DFT results

one Mo atom on defect-free freestanding single-layer 1T-PtS2, at the relaxed adatom position / r2SCAN+rVV10 / Bader charge on the Mo atom: 1.07 e / atomic moment of molybdenum by Hirshfeld analysis: 0.91 μB / total magnetic moment: 2 μB / minimum Mo–S distance: 2.25 Å / minimum Mo–Pt distance: 2.83 Å
gaseous Rh(NH2)3, name: triamidorhodium / ωB97M-V//ωB97X-D3(BJ) (remark: not checked against measurements) / VIE: 7.93 eV / IE_ad: 7.95 eV / EA_ad: 0.72 eV
Ta (space group Im-3m), free-standing [110] NW (diameter 0.83 nm), 14 atoms per period / PBEsol on rescaled r2SCAN geometries (remark: this method missed its lab check on elements' work functions) / work function Φ: 3.52 eV
O-atom loss on electron ionization of gaseous IrOBr2 (products: IrBr2⁺ + O + 2 e⁻) / PBE0-D3(BJ)//ωB97X-D3(BJ) (remark: not checked against measurements; a ground state's spin is unsure) / Eth (thermochemical, 0 K): 13.71 eV
gas-phase reaction Zn(OEt)2 + H2O → Zn(OH)(OEt) + EtOH / r2SCAN-D4//PBE0-D3(BJ) (remark: not checked against measurements) / enthalpy of reaction at 298 K: -0.6 kJ mol⁻¹
GaN (gallium nitride), Ga vacancy defect paired with a F interstitial defect, charge -1, spin 1/2, about C1 symmetry, nucleus: Ga with 4 N at 1.91 to 1.96 Å, 1.91 Å from the atom with the most spin / PBEsol on HSE06 geometries / ⁶⁹Ga nuclear quadrupole coupling eQV_zz/h: 13.7 MHz / N↑ − N↓ in the atom's Voronoi cell: -0.002 electrons
CCCCC(ads) → CCCC(ads) + C(ads) on θ-CuAl2(001) with Al termination / rev-vdW-DF2 (remark: not checked against measurements; the surface itself rearranges) / ΔrE for separately adsorbed species: 0.52 eV
BaPtSi3 (barium platinum silicide) (space group I4mm), cell and coordinates from the r²SCAN meta-GGA / HSE06 + Boltzmann transport with a constant relaxation time (remark: the same calculation in r2SCAN missed its lab check on Hall coefficients for a constant mean free path) / ordinary RH at 295 K (H ∥ a, low-field limit, negative if electron-like): 2.31 ×10⁻¹⁰ m³/C / low-field ordinary Hall coefficient RH at 295 K for B ∥ c: 4.82 ×10⁻¹⁰ m³/C / orientation-averaged normal Hall coefficient at 295 K (low field, negative for n-type conduction): 3.15 ×10⁻¹⁰ m³/C